Calculated properties

trigonal LiNbO₃, +1.5% (0001) biaxial strain, out-of-plane dimension fixed by RPBE -> computed direct band gap 3.449 eV; vs experiment: unstrained LiNbO3 (R3c): smallest direct gap = 4.3 eV (single crystal, 298 K, direct transition)
GeN₄SiSn in Cm, no. 8 by PBEsol -> computed direct band gap 1.105 eV
O₆PbSnTiZr in Imm2, no. 44, +2.4% biaxial strain parallel to (001) by optB88-vdW -> computed direct band gap 2.020 eV
GeSSe, two-dimensional structure, isotropic in-plane strain of +1% by HSE06 -> computed direct band gap 1.420 eV
zinc cadmium oxide (Zn₂CdO₃) in Cmc2₁, no. 36, +3% biaxial strain parallel to (001) by HSE06@PBE -> computed direct band gap 1.838 eV
Cd₄S₆Si in Cc, no. 9 by HSE06+D3(BJ) -> computed direct band gap 2.686 eV; vs experiment: band gap = 2.75 eV (monoclinic)
PbFCl-type FLaS by HSE06 -> computed direct band gap 2.316 eV; vs experiment: optical gap = 3.0 eV (tetragonal, PbFCl type, diffuse reflectance)
ordered AlAs₀.₅Sb₀.₅ in R3m, no. 160, +1% biaxial strain parallel to (112̄0) by PBE -> computed direct band gap 0.288 eV